Simulation summary

Crystal & Symmetry & Case & Method & Remark & Strain component in the direction normal to (010) [%] \\
\hline
CoNi2Cu & P2/m & -1.2% biaxial strain in the (010) plane & DFT (PBEsol) & doubtful & 0.880 \\
CuV2O6 & P-1 & +0.75% biaxial strain in the (010) plane & DFT (PBEsol) & doubtful & -0.057 \\
Ba2ScNbO6 & Pmm2 & +2.4% biaxial strain in the (010) plane & DFT (PBEsol) & - & -1.516 \\
Ru3IrO8 & Cmmm & +1% biaxial strain in the (010) plane & DFT (r2SCAN) & - & -0.488 \\
W3MnCo4P4 & Pm & -1.6% biaxial strain in the (010) plane & DFT (PBEsol) & doubtful & 1.789 \\
Cu3TaAs2I2 & Cmm2 & +1.5% biaxial strain in the (010) plane & DFT (PBEsol) & - & -1.088 \\
SnZnS2 & Pm & -4.5% biaxial strain in the (010) plane & rev-vdW-DF2 & - & 2.263 \\